| Crystal | Symmetry | System | Functional | Remark | Result |
|---|---|---|---|---|---|
| hexagonal La₂O₂S | P-3m1 | - | perturbation theory (r2SCAN) | - | optical dielectric constant (AMSET input) 4.9 |
| perovskite VMnO₃ | Pnma | - | HSE06, on the structure from r2SCAN+U | - | ε∞ 6.69 |
| Al₂Zr₃N | P4₁32 | (2 1 0) slab | r²SCAN | - | surface formation energy 2.0 J/m2 |
| In₂Mg₅Sr | Immm | - | r²SCAN | - | volume per atom 27 Å³ per atom |
| ordered BeTe₀.₇₅Se₀.₂₅ | P-4m2 | - | r2SCAN's bands fitted to HSE06's (with spin-orbit coupling) | - | electronic band gap used (HSE06 hybrid functional, spin-orbit effects included) 2.30 eV |
| Al₅AgTe₈ | P-42m | - | r2SCAN+rVV10 | - | density ρ 4.82 g/cc; energy relative to competing phases 8 meV atom⁻¹; atomization energy per atom 3.48 eV/atom |
| Y2Sn3Sb | I41/amd | - | r2SCAN+rVV10, harmonic | - | minimum r2SCAN phonon frequency at cell-doubling zone-boundary points (negative if imaginary) 24 1/cm; highest Γ-point phonon frequency without LO-TO splitting (r2SCAN) 184 1/cm; minimum optical phonon frequency at q = 0 (r2SCAN, imaginary given as negative) 45 1/cm; average phonon frequency ⟨ω⟩ calculated with r2SCAN 116 1/cm; r2SCAN ZPE 21.6 meV atom⁻¹; upper-to-lower edge frequency ratio of the lowest phonon band gap (r2SCAN, 1 if no gap) 1 |
| AlAu₂Y | P6₃/mmc | - | Ziman's formula (on r2SCAN's electron-phonon coupling, with PBEsol's spin-orbit correction) | - | r2SCAN phonon-limited temperature coefficient of resistivity α at 300 K with any correction for spin-orbit coupling 0.352 % per K |
| CaLi₂GeO₄ | I-42m | - | r2SCAN+rVV10 | - | density ρ 3.71 g/cc; energy relative to competing phases -23 meV atom⁻¹; atomization energy per atom 5.11 eV/atom |
| Ti₄Sr₃BaO₁₂ | I4mm | - | r2SCANh | without LO-TO splitting | top zone-centre optical mode 808 1/cm |
| Li2PbGeS4 | I-42m | - | r2SCAN+rVV10 | - | volume per atom 21 Å³ per atom |
| Sn₃Ca₂O₈ | C2/m | - | r2SCANh | - | ε(0) 9 |